K3CuAu2As2 (C2/m) (gap: HSE06, wavelength: 589, thickness: 500) was studied in r2SCAN with spin-orbit coupling, by independent particles and with the shift to HSE06's gap, where absorption reaches 1 per μm, where its photon energy at which absorption reaches 1 per μm with spin-orbit coupling equals 1.28 eV. Within PBE with spin-orbit coupling, by independent particles and with the shift to HSE06's gap, where absorption reaches 1 per μm, pyrite-type PtAs₂ (gap: HSE06, wavelength: 589, thickness: 500) (remark: by direct transitions alone, 0.77 eV above the indirect gap) is found to have a photon energy at which absorption reaches 1 per μm with spin-orbit coupling of 1.41 eV. monoclinic Bi₂AuGeSe₅ (P2/m, monoclinic) (gap: own, wavelength: 589, thickness: 500) was studied in r2SCAN with spin-orbit coupling, by independent particles and with the shift to r2SCAN+rVV10's gap, where absorption reaches 1 per μm, where its photon energy at which absorption reaches 1 per μm with spin-orbit coupling equals 0.56 eV. Within r2SCAN with spin-orbit coupling, by independent particles and with the shift to HSE06's gap, where absorption reaches 1 per μm, rhombohedral Ba₇Be₂O₆Te₃ (R-3m, rhombohedral) (gap: HSE06, wavelength: 589, thickness: 500) (remark: by direct transitions alone, 0.18 eV above the indirect gap) is found to have a photon energy at which absorption reaches 1 per μm with spin-orbit coupling of 3.37 eV. Within PBE with spin-orbit coupling, by independent particles and with the shift to HSE06's gap, where absorption reaches 1 per μm, PbCO3 (R3m) (gap: HSE06, wavelength: 589, thickness: 500) (remark: by direct transitions alone, 0.28 eV above the indirect gap) is found to have a photon energy at which absorption reaches 1 per μm with spin-orbit coupling of 4.86 eV. Within PBE with spin-orbit coupling, by independent particles and with the shift to HSE06's gap, where absorption reaches 1 per μm, triclinic NaAgAs₂S₄ (P1, triclinic) (gap: HSE06, wavelength: 589, thickness: 500) (remark: by direct transitions alone, 0.10 eV above the indirect gap) is found to have a photon energy at which absorption reaches 1 per μm with spin-orbit coupling of 1.95 eV. Within r2SCAN with spin-orbit coupling, by independent particles and with the shift to HSE06's gap, where absorption reaches 1 per μm, monoclinic RbKBr₆ (P2/m, monoclinic) (gap: HSE06, wavelength: 589, thickness: 500) (remark: by direct transitions alone, 0.20 eV above the indirect gap) is found to have a photon energy at which absorption reaches 1 per μm with spin-orbit coupling of 3.38 eV. Within PBE with spin-orbit coupling, by independent particles and with the shift to HSE06's gap, where absorption reaches 1 per μm, orthorhombic TlBi₃O₄I₂ (Amm2, orthorhombic) (gap: HSE06, wavelength: 1550, thickness: 500) (remark: by direct transitions alone, 0.40 eV above the indirect gap) is found to have a photon energy at which absorption reaches 1 per μm with spin-orbit coupling of 2.34 eV. trigonal In₃PS₂ (P3m1, trigonal) (gap: HSE06, wavelength: 589, thickness: 500) was studied in PBE with spin-orbit coupling, by independent particles and with the shift to HSE06's gap, where absorption reaches 1 per μm, where its photon energy at which absorption reaches 1 per μm with spin-orbit coupling equals 1.15 eV. BaYAgTe3 (Cmcm) (gap: HSE06, wavelength: 589, thickness: 500) was studied in r2SCAN with spin-orbit coupling, by independent particles and with the shift to HSE06's gap, where absorption reaches 1 per μm (remark: by direct transitions alone, 0.72 eV above the indirect gap), where its photon energy at which absorption reaches 1 per μm with spin-orbit coupling equals 1.85 eV. Within r2SCAN with spin-orbit coupling, by independent particles and with the shift to HSE06's gap, where absorption reaches 1 per μm, hexagonal WSi₂P₄ (P6₃/mmc, hexagonal) (gap: HSE06, wavelength: 589, thickness: 500) is found to have a photon energy at which absorption reaches 1 per μm with spin-orbit coupling of 0.52 eV.